{"compound": "Mo2SSe3", "space_group": "P-6m2", "system": "point defect Se(Mo)^{0} (site 2 of 3), relative to the pure elements, supercell of 36 atoms", "method": "MACE-MPA-0+D3(BJ) (machine-learned potential)", "formation enthalpy [eV]": 4.31}
{"compound": "K3Cl2Br", "space_group": "Immm", "system": "(001) surface, 13.8 Å film", "method": "DFT (PBE)", "conduction band minimum below the vacuum level [eV]": 1.45}
{"compound": "(010)-oriented GeSiO4 surface", "space_group": "P21/c", "system": "8.7 Å thick", "method": "DFT-LDA", "VBM depth below vacuum [eV]": 8.69}
{"compound": "W3MoS5TeSe2", "space_group": "Pm", "method": "rev-vdW-DF2", "average volume per atom [Å3/atom]": 19.7}